formula	symmetry	case	theory	remark	result
bare Si0.5Ge0.5(100), with buckled dimers (p(2×2))	-	F atom (bonded to Si of the surface; F-surface Si 1.61 Å) of reacted ClF3 (split into Cl (on Ge) and 3 × F (on Si)), coverage 0.82 per nm²	r²SCAN ΔSCF on r²SCAN+rVV10 geometries	not checked against measurements; one random arrangement of the alloy; other products may be lower	core-level F 1s binding-energy shift relative to F bonded to Cl in gaseous ClF3, a mean over 3 such atoms -3.28 eV; F 1s initial-state CLS relative to the F bonded to Cl in the free ClF3 molecule, mean of 3 such atoms -1.74 eV; screening contribution to the F 1s CLS with respect to F bonded to Cl in ClF3(g), averaged over 3 such reference atoms -1.54 eV
clean Ru(0001)	-	F atom (bonded to S; one of 2 alike) of intact adsorbed SF4, 0.99 nm⁻² coverage	r²SCAN ΔSCF on r²SCAN+rVV10 geometries	not checked against measurements; at best metastable, as a reacted form is lower	ΔE_B(F 1s) + Φ(adsorbate-free surface), relative to gaseous SF4 F bonded to S at 1.56 Å -5.57 eV; initial-state part of the F 1s shift (relative to F bonded to S in gaseous SF4, F-S 1.56 Å, after adding the adsorbate-free surface's work function) -2.00 eV; final-state (screening) part of the F 1s shift (relative to F bonded to S in gaseous SF4, F-S 1.56 Å, after adding the adsorbate-free surface's work function) -3.57 eV
non-crystalline SiO2 carrying 4.1 OH per nm² of surface	-	F atom (in a molecule with no bond to the surface; bonded to Si; accepting an H bond from O) of intact adsorbed SiMe3F, 0.69 nm⁻² coverage	PBEsol ΔSCF on r²SCAN+rVV10 geometries	not checked against measurements; one small patch, and a learned potential made the glass; the surface is metastable, as it has a lower form	core-level F 1s binding-energy shift (relative to F bonded to Si in gaseous SiMe3F) -0.24 eV
clean Al(111)	-	F atom (in F4W; bonded to W) of the adsorbed product of the step WF5* → WF4* + F* (earlier: WF6 dissociates at its bond to F), 0.91 nm⁻² coverage	PBEsol ΔSCF on r²SCAN+rVV10 geometries	not checked against measurements; not fully relaxed in its magnetic state; may be in another magnetic state; the product may have lower forms	ΔBE(F 1s) vs. F bonded to W in WF6(g) (adsorbate-free surface work function Φ added) -4.70 eV
clean monoclinic HfO2(-111) surface	-	F atom (in F3S; bonded to S, and to Hf of the surface; F-S 1.82 Å, F-surface Hf 2.25 Å) of reacted SF4 (split into F3S (on Hf and O) and F (on Hf)), 0.76 nm⁻² coverage	HSE06 ΔSCF on r²SCAN+rVV10 geometries	not checked against measurements; other products may be lower	core-level F 1s binding-energy shift relative to F bonded to S in gaseous SF4, a mean over 4 such atoms -2.84 eV
Si(100)-(2×1) with two Cl atoms per dimer, one at each end	-	F atom (bonded to Si of the surface; 2.0 Å below the adsorbate-free surface's top heavy atom) of reacted SF4 (split into F2S (with no bond to the surface) and 2 × F (on Si)), 0.85 nm⁻² coverage	r²SCAN ΔSCF on r²SCAN+rVV10 geometries	not checked against measurements; other products may be lower	core-level F 1s binding-energy shift relative to F bonded to S in gaseous SF4, a mean over 4 such atoms -2.83 eV; F 1s initial-state CLS relative to the F bonded to S in the free SF4 molecule, mean of 4 such atoms -0.50 eV; screening contribution to the F 1s CLS with respect to F bonded to S in SF4(g), averaged over 4 such reference atoms -2.33 eV
C-type Sc2O3	-	F–Al complex (FO–AlSc), charge -1, on the Sc site with 6 O at 2.12 Å, atom: F with 1 Al at 1.94 Å, 3 Sc at 2.19 to 2.32 Å and 1 O at 2.49 Å, part of the defect	HSE06 ΔSCF on r²SCAN geometries	such values missed their lab check, which had only other elements	ΔE_B(F 1s) relative to F_O (q = +1) -0.94 eV
4H-SiC	P63mc	As on Si's site next to F on C's site, 4H polytype, charge 0, on the Si site with 4 C at 1.89 to 1.90 Å and the C site with 4 Si at 1.89 Å, atom: F with 2 Si at 1.63 to 1.91 Å, part of the defect	r²SCAN ΔSCF	such values missed their lab check, which had only other elements	ΔE_B(F 1s) relative to F_C (q = +1) -1.13 eV; initial-state F 1s binding-energy shift with respect to the F_C defect with charge +1 -1.33 eV; final-state contribution to the F 1s core-level shift relative to F on the C site in charge state +1 0.20 eV
bare InP(110)	-	F atom (bonded to P of the surface) of reacted ClF3 (split into Cl (on In and P), 2 × F (on In) and F (on P)), coverage 0.68 per nm²	r²SCAN ΔSCF on r²SCAN+rVV10 geometries	not checked against measurements; other products may be lower	core-level F 1s binding-energy shift relative to F bonded to Cl in gaseous ClF3, a mean over 3 such atoms -1.91 eV; F 1s initial-state CLS relative to the F bonded to Cl in the free ClF3 molecule, mean of 3 such atoms -0.36 eV; screening contribution to the F 1s CLS with respect to F bonded to Cl in ClF3(g), averaged over 3 such reference atoms -1.55 eV
clean β-Si3N4(0001) surface	-	F atom (bonded to C; F-C 1.30 Å; one of 2 alike) of intact adsorbed hexafluorobutadiene, 0.67 nm⁻² coverage	HSE06 ΔSCF on r²SCAN+rVV10 geometries	not checked against measurements; the surface is metastable, as it has a lower form; at best metastable, as a reacted form is lower; less sure, as electrons probably drifted into a level that the hole pulls down	F 1s CLS relative to the F atom bonded to C in gas-phase C4F6, d(F–C) 1.31 Å 0.21 eV
clean Si-Co-Si trilayer-terminated CoSi2(111)	-	F atom (bonded to Mo, and to Si of the surface; one of 3 alike) of intact adsorbed MoF6, 0.91 nm⁻² coverage	r²SCAN ΔSCF on r²SCAN+rVV10 geometries	not checked against measurements; partly dissociated, with a bond stretched by over 18%; at best metastable, as a reacted form is lower	ΔBE(F 1s) vs. F bonded to Mo in MoF6(g) (adsorbate-free surface work function Φ added) -2.16 eV; F 1s BE shift, initial-state part (adsorbate-free surface WF added, reference: F bonded to Mo in gas-phase MoF6) -0.08 eV; F 1s BE shift due to final-state effects, referenced to F bound to Mo in MoF6 vapor (WF of the adsorbate-free surface added to the BE) -2.08 eV
clean monoclinic ZrO2(-111) surface	-	F atom (in F3S; bonded to S, and to Zr of the surface; F-S 1.86 Å, F-surface Zr 2.29 Å) of reacted SF4 (split into F3S (on O and Zr) and F (on Zr)), 0.75 nm⁻² coverage	r²SCAN ΔSCF on r²SCAN+rVV10 geometries	not checked against measurements; other products may be lower	core-level F 1s binding-energy shift relative to F bonded to S in gaseous SF4, a mean over 4 such atoms -3.45 eV; F 1s initial-state CLS relative to the F bonded to S in the free SF4 molecule, mean of 4 such atoms -1.24 eV; screening contribution to the F 1s CLS with respect to F bonded to S in SF4(g), averaged over 4 such reference atoms -2.21 eV